Compound; Space group; Case; Theory; on-site IFC along the stiffest principal axis (rest of the lattice fixed) [eV/Å²]; on-site IFC (intermediate axis, other atoms fixed) [eV/Å²]; on-site IFC (softest axis, other atoms fixed) [eV/Å²]
wurtzite beryllium oxide; No. 186; complex formed by a boron atom occupying a beryllium lattice site and a fluorine atom occupying an oxygen lattice site (BBe–FO), charge +1, Cs symmetry, atom: the defect's B, with 3 O as neighbours; r2SCAN; 24.4; 23.0; 21.8
2H-MoS2; P63/mmc; C on S's site next to C on S's site, 2H polytype, at the measured lattice, charge -2, D3h symmetry, atom: one of the defect's two C, with 1 C and 3 Mo as neighbours; r2SCAN; 20.2; 20.1; 14.5
wurtzite aluminum nitride; No. 186; complex formed by an oxygen atom occupying a nitrogen lattice site and an oxygen atom occupying a nitrogen lattice site (ON–ON), charge -2, C1 symmetry, atom: the defect's O with the shorter distance to its nearest Al, with 3 Al as neighbours; r2SCAN; 37.0; 21.3; 4.51
4H-SiC; P63mc; B on Si's site next to S on C's site, 4H polytype, charge +1, Cs symmetry, atom: the defect's B, with 3 C and 1 S as neighbours; r2SCAN; 19.5; 18.9; 12.6